Calculated properties

Task: estimate the TASK on r2SCAN+rVV10 geometries result for a short-circuited TiN(111)/Al0.67Sc0.33N(0001)/TiN(111) capacitor with a wurtzite film and Ti-terminated electrodes (8 cation planes thick, ordered alloy with zigzag chains of the rarer cation, rock-salt TiN strained to fit the film, abrupt single-domain model, with Al in place of all the outermost cations at its top interface) (remark: not checked against measurements; the electrode is strained by up to 5.6%).
Answer: change in mean electron barrier of both interfaces on polarization reversal (Pup − P_down) -0.12 eV

Task: estimate the LDA on r2SCAN+rVV10 geometries result for a shorted metal-ferroelectric-metal structure of Pca2_1 Hf0.5Zr0.5O2(001) with Ti-terminated TiN(111) as top and bottom electrodes (8 cation planes thick, ordered alloy, rock-salt TiN strained to fit the film, abrupt single-domain model, polarization counted from cubic fluorite, with 1/2 O added and 1/2 H added for each outermost cation at its top interface) (remark: not checked against measurements).
Answer: change in mean electron barrier of both interfaces on polarization reversal (Pup − P_down) 0.37 eV and energy difference between polarization states (up minus down) -0.13 J m-2